DFT results

compound, system, functional, remark, charge state of lowest formation energy with EF at the silicon valence band edge [e], stable charge state at the Si CBM [e]
near-interface V_Si in the HfO2/SiO2/Si(110) gate stack, "4.4 Å into the Si from interface 1, the upper (110) face of Si against SiO2, at a site bonded to 4 Si", hybrid DFT (HSE06), one site in one model; shallow levels aren't counted; a nearby site is lower; a lower state of another sort isn't counted, 1, -2
"S-decorated Si dangling-bond defect (two Si-Si back bonds, one Si-O back bond) close to the Si(001)-HfO2 interface", "0.5 Å into the Si from interface 1, the upper (001) face of Si against HfO2", HISS, one site in one model; shallow levels aren't counted; a lower structure may be missing; the passivant also bonds to other atoms; the defect moves or rebonds away from this site, 1, -1
N_Si near the Si3N4/Si(001) interface, 2.1 Å into the Si from interface 1, TASK, one site in one model; shallow levels aren't counted; includes a wider rearrangement of the stack, 1, -1